crystal; system; theory; remark; ΔBE(Ru 3d5/2) vs. the substrate peak [eV]
bare RuAl(110); "surface Ru atom (bonded to 6 Al and 4 Ru, and to O of the adsorbate; 0.1 Å above the adsorbate-free surface's top heavy atom) beside intact adsorbed SOCl2, coverage 1.00 per nm²"; RPBE ΔSCF on r²SCAN+rVV10 geometries; "its lab check passed, but had no case like this; partly dissociated, with a bond stretched by over 18%; at best metastable, as a reacted form is lower"; 0.20